We ran r2SCAN+rVV10 on the reaction Al (adatom) + Si (top layer) → Al (top layer) + Si (adatom) (an adatom's exchange into the top layer) on clean Si(001)-2×1, strained by +1.5% in its plane (2.44 nm² cell) (remark: a bare dimer is flat rather than buckled in some state; on this stretched face a flat dimer may be lower) and found that its zero-point correction to the reaction energy is 0.01 eV.

We ran r2SCAN+rVV10 on a shorted capacitor of polar (Pca21) Hf0.5Zr0.5O2 (001) between Mo(110) electrodes (8 cation planes thick, ordered alloy, bcc Mo strained to fit the film, abrupt single-domain model, polarization counted from cubic fluorite, with 1/6 O added for each outermost cation at its top interface, polarized away from the top interface) (remark: not checked against measurements) and found that its out-of-plane polarization in the film's middle as a share of the bulk's is 102 %.

We ran r²SCAN on t-HfO2:In (P42/nmc) with 6.25% In on the cation sublattice and 1.56% charge-compensating V_O on the O sublattice (epitaxial constraint: polar phase (001), biaxial strain -2%, orientation of lowest energy for this phase, 1 SQS, Hf30In2O63) (remark: the same calculation in r2SCAN+rVV10 missed its lab check; the tetragonal cell is distorted, and is tetragonal only on average) and found that its mean static permittivity (at fixed strain) is 26.7, its static permittivity normal to the film (at fixed strain, with its fourfold axis in the film's plane) is 30.9, its lowest principal static permittivity (at fixed strain) is 19.4, its middle principal static permittivity (at fixed strain) is 29.5 and its highest principal static permittivity (at fixed strain) is 31.1.

When the gas-phase ion-pair formation e⁻ + Sn(nBu)Cl2 → SnCl2⁻ + nBu⁺ (rearranged) + e⁻ is calculated with r2SCAN-D4//ωB97X-D3(BJ) (remark: not checked against measurements), the thermochemical threshold energy at 0 K is 6.28 eV.

We ran LDA on polar orthorhombic (Pca21) Hf0.5Zr0.5O2 with La on 6.25% of the cation sites, Si on 3.12% of the cation sites and compensating vacancies on 1.56% of the O sites (stress-free, one quasi-random Zr15Hf14La2SiO63 cell, single domain, axis 1 the long one and 3 along the polarization as counted from fluorite) (remark: not checked against measurements) and found that its elastic constant C44 is 78 GPa, its elastic constant C55 is 73 GPa and its elastic constant C66 is 107 GPa.

We ran r²SCAN on silicon diffusing by the vacancy mechanism in TiN (Fm-3m) (on the N sublattice, in a pair with one N vacancy) (remark: this method missed its lab check) and found that its activation energy of diffusion at a fixed vacancy concentration is 2.71 eV.

We ran harmonic transition-state theory on RPBE//rev-vdW-DF2 on CH3NC(ads) → CH2NC(ads) + H(ads) on CoSi(100) with mixed Co/Si termination and found that its log10 of the forward rate constant in s⁻¹ (200 °C) is -2.8, its log10 of the forward rate constant in s⁻¹ (300 °C) is -0.4, its log10 of the forward rate constant in s⁻¹ (400 °C) is 1.3 and its log10 of the backward rate constant in s⁻¹ (300 °C, per site at unit coverages) is 9.0.

We ran PBEsol on rescaled r2SCAN geometries on phosphorus in an interstitial position in RuAl (Pm-3m) (P incorporated from PH3 with loss of H2, at its preferred site coordinated to 2 Al and 4 Ru) (remark: not checked against measurements) and found that its solution energy (without zero-point energy) is 2.70 eV and its solution energy (with zero-point energy from r2SCAN) is 2.55 eV.

We ran PBE0-D3(BJ) on r2SCAN+rVV10 geometries on the reaction Ti-O + H2 → Ti-H + H-O of one molecule with one Ti-O bond in vitreous TiO2 (one typical site with d(Ti–O) = 2.22 Å, CN(attacked Ti) = 6 O, CN(leaving O) = 4 Ti, ∠Ti–O–Ti = 101°, 109° and 141° to this bond) (remark: a learned potential made the glass; reducing the cations instead may be far more favourable) and found that its calculated gap of the cell at Γ (at the transition state) is 4.75 eV and its calculated gap of the cell at Γ (in the product) is 4.74 eV.

We ran r2SCAN + SOC + a Boltzmann size-effect model on Li2AuIn (F-43m) (orientation-averaged, single crystal, diffuse surface scattering (p = 0)) (remark: not checked against measurements; its bulk resistivity comes from a calculation that missed its lab check) and found that its thin-film resistivity at 295 K (5 nm thick) is 18.7 μΩ cm, its thin-film resistivity at 295 K (10 nm thick) is 14.1 μΩ cm, its thin-film resistivity at 295 K (20 nm thick) is 11.7 μΩ cm and its thin-film resistivity at 295 K (50 nm thick) is 10.2 μΩ cm.

We ran scalar-relativistic r2SCAN on an isolated pair of neutral O and Kr atoms (lowest electronic state found, classical scattering by the repulsive part of the potential, O striking Kr at rest, by laboratory energy) (remark: not checked against measurements) and found that its nuclear stopping cross section (at 119 eV) is 83.0 eV Å², its nuclear stopping cross section (at 357 eV) is 151 eV Å², its nuclear stopping cross section (at 1191 eV) is 238 eV Å² and its nuclear stopping cross section (at 3573 eV) is 316 eV Å².

We ran one-shot HSE06 on r2SCAN+rVV10 orbitals and geometries on a free-standing (001) slab of tetragonal (P42/nmc) Hf0.5Zr0.5O2 with 2 cation layers (indexed on a 3.6 × 3.6 × 5.2 Å cell, Hf and Zr in alternate planes, in-plane lattice relaxed, with areas as cut, bare, held to its symmetry) (remark: not checked against measurements; keeps its phase only while its symmetry is held; the k-mesh can miss a band edge) and found that its electron affinity (from the bulk band edge, mean of both faces) is 2.68 eV.

We ran rev-vdW-DF2//r2SCAN+rVV10 on the reaction SiH2Cl2(g) → SiH2Cl* + Cl* (dissociative adsorption) at two bonded surface atoms (bare Ge and bare Ge) on Ge(110) surface with all other surface sites capped by H (1.36 nm² simulation cell) (remark: r2SCAN+rVV10 missed its lab check on barriers) and found that its activation barrier (from the adsorbed state) is 0.54 eV, its transition-state energy (relative to the separated reactants) is 0.23 eV, its reverse barrier is 1.45 eV and its overall barrier (largest rise from any state to a later one) is 0.54 eV.

We ran r2SCAN+rVV10 on a C atom (in a molecule with no bond to the surface; bonded to 3 H and C; one of 6 alike) of intact adsorbed 2,2,6,6-tetramethyl-3,5-heptanedione (enol) on OH-terminated α-cristobalite SiO2(101) bearing 4.9 single Si–OH groups per square nanometer (0.61 nm⁻² coverage) and found that its bond length C-H is 1.09 Å, its bond length C-C is 1.54 Å and its height above the adsorbate-free surface's top heavy atom is 1.6 Å.

When a single gas-phase pair of neutral Sn and W atoms (lowest-lying state found, rV(r)/(Z_1Z_2) in atomic units) is calculated with scalar-relativistic r2SCAN (remark: not checked against measurements), the screening function (0.4 Å apart) is 0.0612, the screening function (0.45 Å apart) is 0.0475, the screening function (0.5 Å apart) is 0.0376, the screening function (0.6 Å apart) is 0.0245, the screening function (0.7 Å apart) is 0.0164 and the screening function (0.8 Å apart) is 0.0110.

When the first transition state in the aqueous oxidation of the Ge-Si bond of GeH(SiH3)F-SiH3 (a cluster model of SiGe) by H2O2 (3 further explicit waters, etchant at 1 mol/L, multistep oxidation; at this point: Si-O forms and 2 H transfers) is calculated with B3LYP-D4/C-PCM, the Ge-Si distance (bond to the leaving group) is 2.613 Å and the magnitude of the imaginary frequency is 499 cm-1.